PBEsol on HSE06 geometries gives W on Zr's site in monoclinic ZrO2 (P21/c) (charge 0, spin 1, about C1 symmetry, nucleus: Zr with 7 O at 2.05 to 2.28 Å, 3.44 Å from the atom with the most spin) (remark: hardly checked against measurements for such a metal; the isotropic part lacks core polarization) an axial hyperfine parameter b of ⁹¹Zr (defined by A∥ = a + 2b) of -0.42 MHz.